Simulation summary

| crystal | space group | case | method | vacuum work function [eV] |
|---|---|---|---|---|
| Tl2Zr3Se6 | C2/m | (001) surface | r2SCAN | 2.66 |
| YRh3In2 | P-3m1 | (11-20) surface | r2SCAN | 4.10 |
| GaGeSb | P-3m1 | (01-11) surface | r²SCAN+rVV10 | 4.96 |
| Zr5Sb3O | P63/mcm | (10-12) surface | r2SCAN | 3.63 |
| YAlC | Cmcm | (001) surface | vdW-DF3-opt2 | 3.81 |
| ZrW2 | Fd-3m | (100) surface | r2SCAN | 3.94 |
| IrSb | P63/mmc | (11-20) surface | PBEsol | 4.92 |
| Ta3B4 | Immm | (141) surface | r2SCAN | 3.96 |
| Co2ZnSi | Fm-3m | (110) surface | r2SCAN | 4.96 |
| Nb2Si | I4/mcm | (103) surface | r2SCAN | 3.93 |
| Bi3Te2Se2 | C2/m | (001) surface | r²SCAN+rVV10 | 4.07 |
| Co3Sn5Si | C2/m | (10-1) surface | r2SCAN | 4.49 |